r²SCAN predicts that Ga2Pt2MgSr (P-3m1) has an elastic constant (C11) of 171 GPa, an elastic constant (C12) of 81.7 GPa, an elastic constant (C13) of 45.0 GPa, an elastic constant (C33) of 104 GPa, an elastic constant (C44) of 25.7 GPa and an elastic constant (C14) of 5.9 GPa.
r²SCAN predicts that Cr2Pd9Bi (P4/mmm) has a formation energy of -0.2 eV per atom.
r2SCAN+rVV10 predicts that Mo6CsTe7 (R-3) has a mean Bader charge (Cs) of 0.79 e, a mean Bader charge (Mo) of 0.53 e and a mean Bader charge (Te) of -0.57 e.
r2SCAN+rVV10 shifted to the HSE06 gap predicts that C10H16B2N2O2 (C2/c) has a refractive index at 589 nm (at 44° from a) of 1.54, a refractive index at 589 nm (at 42° from c) of 1.80 and a refractive index at 589 nm (along b) of 1.88.
r²SCAN gives Pd3MoZr4 (P4/mmm) a states at the Fermi level of 0.95 per eV per atom.
r²SCAN gives GaRu5V4 (P4/mmm) a formation energy of -0.4 eV per atom.
r²SCAN gives SnPdRu2Sc4 (R-3m) a states at Fermi level with spin-orbit coupling of 0.51 per eV per atom.
r²SCAN gives La8IrGa2 (C2/m) a permittivity at 633 nm (ε1) of -6.4 and a permittivity at 633 nm (ε2) of 26.
r2SCAN+rVV10 predicts that YSbAs2 (Pm) has an elastic constant (C46) of 4.7 GPa.
r2SCAN+rVV10 gives RaGaSnH (P3m1) a hole mass (in the ab plane) of 0.16 m_e and a hole mass (along c) of 1.2 m_e.
r²SCAN gives RhP2 (Pnnm) a field gradient Vzz (Rh) of 9.95 ×10²¹ V/m², a field gradient's asymmetry (Rh) of 0.61, a field gradient Vzz (P) of -5.29 ×10²¹ V/m² and a field gradient's asymmetry (P) of 0.42.
r²SCAN gives Zn2Cu2MgLa (P-3m1) an interband ε2 (0.5 eV) of 78, an interband ε2 (0.75 eV) of 59, an interband ε2 (1 eV) of 43, an interband ε2 (1.25 eV) of 27, an interband ε2 (1.5 eV) of 22 and an interband ε2 (2 eV) of 12.